Calculated properties

Ga₃AlP₄ (space group P-43m, No. 215), Re replacing Ga, an ordered alloy by r²SCAN with HSE06 band edges (remark: a charge may not be stable) -> most positive stable charge state 2 e
interstitial Ir in amorphous GeSe, mean over cells' lowest sites by HSE06 on r²SCAN geometries (remark: not checked against measurements; a learned potential made the glass) -> trap level Et − Ev (3+/1+) 0.33 eV, trap level Et − Ev (1+/1−) 0.73 eV
amorphous mixed oxide of indium, gallium and zinc in the atomic proportions 3:1:1, O atom (bonded to 2 In, 1 Ga and 1 Zn; 3.96 Å from the defect) at an O vacancy (charge 0; the missing O was bonded to 1 In and 2 Ga; nearest metals In at 1.5 Å, Ga at 1.6 Å, Ga at 2.4 Å, Zn at 2.7 Å and In at 3.4 Å) by r²SCAN (remark: such values missed their lab check; a learned potential made the glass; the sign means little, as η is near 1) -> ¹⁷O quadrupole coupling C_Q (eQV_zz/h) 2.78 MHz, asymmetry parameter η of the electric field gradient tensor 0.96
interstitial C near the interface of SiO2 on 4H-SiC(1-100), 1.2 Å into the amorphous SiO2 from interface 2, bonded to 1 C + 3 Si at charge +2, bonded to 4 Si at charge -2 by HSE06 (remark: one site in one model; the defect moves or rebonds away from this site; this method missed its lab check) -> A_iso(C-13) at the site of maximum spin density, q = -1 78.3 MHz